Calculated properties

Immm Ti3B4(001) on Fm-3m KI(100) by r2SCAN+rVV10 with HSE06 band edges (remark: this method failed a lab check: a barrier's change between two metals on one substrate) → φBn 0.31 eV, φBp 4.40 eV
ditantalum nitride (10-10) deposited on hafnium oxide (010) (Pbca) by r2SCAN+rVV10 with HSE06 band edges (remark: this method failed a lab check: a barrier's change between two metals on one substrate) → φBn 1.93 eV, φBp 4.08 eV
RhSn2/boron arsenide (110) by r2SCAN with HSE06 band edges (remark: this method failed its lab check) → φBn 1.51 eV, φBp 0.25 eV
I4/mcm Mo5Si3(100) on R-3c IrF3(10-11) by r2SCAN+rVV10 with HSE06 band edges (remark: this method failed a lab check: a barrier's change between two metals on one substrate) → φBn 1.94 eV, φBp 1.29 eV
Ti5Te4 (100) deposited on BaCu2O2 (100) by r2SCAN+rVV10 with HSE06 band edges (remark: this method failed a lab check: a barrier's change between two metals on one substrate) → φBn 0.88 eV, φBp 1.70 eV
Se in place of Si at the interface of NiSi2(111) on Si(111), type A, 1.95×10¹⁴ per cm² by HSE06 (remark: a lone dopant may differ; an idealized interface; the same calculation in r2SCAN failed its lab check) → electron injection barrier at the contact 0.33 eV, p-type SBH 0.82 eV
cobalt disilicide/3C-SiC (001) by r2SCAN with HSE06 band edges (remark: this method failed its lab check) → φBn 0.57 eV, φBp 1.66 eV [lab value: CoSi2 on SiC: Schottky barrier for electrons = 1.05 eV (n-type, lightly doped), Schottky barrier for holes = 1.9 eV (p-type, lightly doped)]
pentamolybdenum trisilicide (110) deposited on magnesium niobate (010) by r2SCAN+rVV10 with HSE06 band edges (remark: this method failed a lab check: a barrier's change between two metals on one substrate) → φBn 0.92 eV, φBp 4.26 eV